Computed values

compound; system; method; remark; areal density of contacts from the film's Ti to the electrode's Pd [per nm²]; shortest length of contacts from the film's Ti to the electrode's Pd [Å]; mean length of contacts from the film's Ti to the electrode's Pd [Å]
a shorted capacitor of tetragonal (P4mm) PbZr0.5Ti0.5O3 (001) between Pd(001) electrodes; 16 cation planes thick, ending in (Zr,Ti)O2 below and PbO above, ordered alloy, fcc Pd strained to fit the film, single domain, polarized away from the top interface, at the interface that the polarization points toward; r2SCAN+rVV10; "not checked against measurements; an interface reacted"; 12.6; 2.84; 2.84